Computed values

compound & space group & system & theory & result \\
\hline
InAl₂N₃ & P3m1 & - & PET-OMAD-S (machine-learned potential) & volume 12.1 Å³/atom \\
CdZnO₂ & P4̄m2 & (001) plane strained biaxially by -2.4% & LDA & computed band gap 0.00 eV \\
Ge₄SSeTe₂ & - & ultrathin sheet & r²SCAN & hole mass (harmonic mean over directions) 0.353 m_e \\
tantalum(V) oxide & Cmmm & +2% equibiaxial strain in (100), other strain components zero & PET-OMat-S+D3(BJ) (machine-learned potential) & energy relative to the unstrained cell 18.90 meV/atom; mean in-plane stress, positive in tension 10.28 GPa \\